Simulation summary

BEEF-vdW predicts that Mg4PdAl (I422, No. 97) has an average DOS within approximately ±0.2 eV of the Fermi level of 0.328 states/eV per atom.